Calculated properties

BLYP run on HfZrZn2Ga4 in I4/mmm finished: mean density of states in a window of roughly ±0.2 eV centred on EF = 0.278 states/eV per atom
MACE-MPA-0 (machine-learned potential) run on monoclinic AlGaSb₂ in Cm, monoclinic finished: G_VRH = 16.00 GPa, E_Hill = 42.70 GPa, νH = 0.334, longitudinal acoustic velocity (polycrystalline average) = 3.300 km s⁻¹, isotropic aggregate VS = 1.648 km s⁻¹, Debye temperature from elastic wave velocities = 190.9 K
TM run on Mg4BC in P-3m1, P-3m1 order with 100% unlike pairs finished: mean density of states in a window of roughly ±0.4 eV centred on EF = 0.287 states/eV per atom, total energy with respect to the P3m1-ordered phase = 0.008 meV per atom
r2SCAN run on Pt2Co2GeSi3 in Pm finished: a = 5.311 Å, b-axis length = 3.417 Å, lattice parameter c = 5.956 Å, ρ = 10.21 g/cm³, ⟨dNN⟩ = 2.320 Å, β (conventional cell) = 90.13 deg
r2SCAN run on BaSrNb4O12 in P2/m, +2.4% biaxial strain in the (100) plane finished: mean biaxial stress (tension positive) = 4.277 GPa
vdW-DF3-opt1 run on Sc3RuIr2Al3 in P-62m (remark: doubtful) finished: mean density of states in a window of roughly ±0.2 eV centred on EF = 0.773 states/eV per atom
HSE06+D3(BJ) run on tetragonal SeO₂ in P4₂/mbc, tetragonal finished: computed band-gap energy = 5.02 eV
r2SCAN run on orthorhombic SbInO₃ in Pnma, orthorhombic finished: formation energy = -1.56 eV/atom
LDA run on trigonal MoVTiN₃ in P3m1, trigonal finished: formation energy = -1.40 eV/atom
PET-OMat-S (machine-learned potential) run on tetragonal Ag₅Ca₄Sr in P4/mmm, tetragonal, (001) biaxial strain, ε = +0.5% finished: mean atomic volume = 26.8 Å³ per atom
BEEF-vdW run on monoclinic ReW₂S₄Se₂ in Cm, monoclinic, at 1 gigapascals finished: mean density of states in a window of roughly ±0.2 eV centred on EF = 0.522 states/eV per atom
MN15-L run on trigonal PtHfS₃Te in P3m1, trigonal, +4.5% strain along [0001], no Poisson relaxation finished: onset energy of strong light absorption (abs. coeff. 10/μm) = 1.529 eV, reflectivity at 589 nm = 35.12 %, real part of the complex refractive index at 589 nm = 3.286, Im(ñ) at 589 nm = 1.374, real part of the complex refractive index at 193 nm = 2.295, Im(ñ) at 193 nm = 1.642